Within DFT (r2SCAN), LaPdAg (P-62m) is found to have a volume of 23 Å³ per atom.

orthorhombic ZnPbP<sub>14</sub> (Pnma) was studied in DFT (r2SCAN), where its electron density of states mass equals 3.9 m_e, its effective density of conduction states at 300 K equals 1.9e+20 per cm³, its distance to the next conduction band equals 0.00 eV, its hole mass equals 1.1 m_e, its hole density of states mass equals 1.1 m_e and its effective density of valence states at 300 K equals 3.1e+19 per cm³.

orthorhombic NbV<sub>3</sub>Mn<sub>4</sub> (Pmmm) was studied in DFT (r2SCAN), where its plasma frequency equals 4.68 eV, its rms Fermi velocity equals 4.49 ×10⁵ m/s, its resistivity times mean free path equals 10.9 ×10⁻¹⁶ Ω m², its lowest plasma frequency equals 4.31 eV, its highest plasma frequency equals 4.86 eV and its resistivity times mean free path along best axis equals 9.76 ×10⁻¹⁶ Ω m².

Within r2SCAN+rVV10, TlTaH2Cl8 (P-1) is found to have a formation energy of -1.2 eV per atom.

hexagonal SrSc<sub>5</sub>Al<sub>3</sub> (P6<sub>3</sub>/mcm) was studied in DFT (r2SCAN), where its elastic constant (C11) equals 126 GPa, its elastic constant (C12) equals 43.3 GPa, its elastic constant (C13) equals 24.3 GPa, its elastic constant (C33) equals 106 GPa and its elastic constant (C44) equals 43.6 GPa.

rhombohedral SrPdZn<sub>2</sub> (R3m) was studied in DFT (r2SCAN), where its bulk modulus equals 55 GPa.

Within DFT (r2SCAN), SmGa2 (P6/mmm) is found to have an absorption of a small sphere in water (400 to 700 nm) of 13 μm²/μm³ and an absorption of a small sphere in water (700 to 1350 nm) of 6.7 μm²/μm³.

Within r2SCAN+rVV10, rhombohedral CuMnTeSe (R3m) is found to have a net magnetic moment of 0.0 μB per atom.

tetragonal Sr<sub>2</sub>In<sub>12</sub>Ga (P4/nbm) was studied in DFT (r2SCAN), where its quadrupole coupling size (Ga) equals 5.21 MHz and its highest NQR line (Ga) equals 2.60 MHz.

Within r2SCAN+U, PbMn2SnO6 (R3) is found to have a magnetisation of 0.76 T.

cubic Mg<sub>4</sub>PdAg (F-43m) was studied in DFT (r2SCAN), where its states at the Fermi level equals 0.42 per eV per atom.

orthorhombic YCu<sub>10</sub>Zn<sub>2</sub> (Fmmm) was studied in DFT (r2SCAN), where its states at the Fermi level equals 0.35 per eV per atom.